Calculated properties

r²SCAN molecular dynamics run on initially clean W(110) with 4.7 H atoms added per nm², recoil ejection of WH from the surface, outward normal recoil on the WH moiety as a whole, bridging ligands shared with neighbours included, surface coordination 10 W-W/1 W-H/2 H-W, W 1.11 Å down from the highest atom, 0.85 nm² surface cell, 0 K, 11.4 eV, one trajectory, ejecta defined as the kicked atoms with ligands still bound, less any that have separated finished: F_max, restoring force on the departing fragment = 3.88 eV/Å, rise of the leaving fragment at the point of greatest force pulling it back = 0.69 angstrom
r²SCAN molecular dynamics run on fluorine-modified monoclinic HfO2(-111) (formerly bare, O substituted by 2 F, 10.7 per nm²), recoil ejection of HfF2 from the surface, outward-normal kick to HfF2 (4× Hf-F surface bonds, Hf at −1.63 Å relative to the highest atom), 1.31 nm² cell area, 0 K, one trajectory, 10.88 eV recoil, fragment comprising the kicked atoms and ligands that remained bound to them, less any that dissociated (remark: may be off, as the trajectory didn't conserve energy well) finished: F_max, restoring force on the departing fragment = 4.79 eV/Å, rise of the leaving fragment at the point of greatest force pulling it back = 1.39 angstrom
r²SCAN molecular dynamics run on reconstructed amorphous Al2O3 with OH, recoil ejection of Al(OH) from the surface, outward-normal kick to Al(OH) (3× Al-O surface bonds, Al at −1.63 Å relative to the highest atom), 1.11 nm² cell area, 0 K, one trajectory, 17.14 eV recoil, fragment comprising the kicked atoms and ligands that remained bound to them, less any that dissociated (remark: a learned potential made the glass) finished: F_max, restoring force on the departing fragment = 6.79 eV/Å, rise of the leaving fragment at the point of greatest force pulling it back = 1.36 angstrom
r²SCAN molecular dynamics run on initially bare amorphous InGaZnO4, then with 6.0 HCl per nm² added, recoil ejection of GaCl from the surface, kick along the outward normal to the group GaCl as a whole with ligands that it shared with its neighbours, which has 4 Ga-O and 1 Cl-Zn bonds to the surface and whose Ga lies 3.52 Å below the highest atom, 1.16 nm² cell at 0 K, one trajectory after a recoil of 14.28 eV, the departing fragment being the kicked atoms with any ligands that hung on them, less any that have broken away (remark: may be off, as the trajectory didn't conserve energy well; a learned potential made the glass) finished: F_max, restoring force on the departing fragment = 5.28 eV/Å, rise of the leaving fragment at the point of greatest force pulling it back = 1.45 angstrom
r²SCAN molecular dynamics run on rearranged form of fluorinated β-Ga2O3(010), with terminal F and bridging F, recoil ejection of GaF from the surface, GaF (bridging ligands included) given a 14.49 eV kick normal to and out of the surface, 2 Ga-O, 3 Ga-F and 1 F-Ga bonds to the surface, Ga lying 1.57 Å below the top atom, 1.37 nm² lateral cell, 0 K, one MD run, desorbing fragment = kicked atoms with retained ligands, minus any that broke loose finished: F_max, restoring force on the departing fragment = 6.16 eV/Å, rise of the leaving fragment at the point of greatest force pulling it back = 0.61 angstrom
r²SCAN molecular dynamics run on monolayer of MoS2, then modified (added O: 5.7 per nm²), recoil ejection of SO2 from the surface, kick along the outward normal to the group SO2 as a whole, which has 2 S-O and 1 S-Mo bonds to the surface and whose S lies 1.18 Å below the highest atom, 1.40 nm² cell at 0 K, one trajectory after a recoil of 3.316 eV, the departing fragment being the kicked atoms with any ligands that hung on them, less any that have broken away (remark: may be off, as the trajectory didn't conserve energy well) finished: F_max, restoring force on the departing fragment = 4.78 eV/Å, rise of the leaving fragment at the point of greatest force pulling it back = 0.52 angstrom
r²SCAN molecular dynamics run on (100) face of silicon, 2×1 reconstructed and covered with one hydrogen per dimer atom, after gaining 2.5 HCl units per square nanometer, recoil ejection of Cl from the surface, kick along the outward normal to the Cl atom, which has 1 Cl-Si bond to the surface and is outermost, 1.18 nm² cell at 0 K, one trajectory after a recoil of 4.792 eV, the departing fragment being the kicked atoms with any ligands that hung on them, less any that have broken away finished: F_max, restoring force on the departing fragment = 2.73 eV/Å, rise of the leaving fragment at the point of greatest force pulling it back = 2.12 angstrom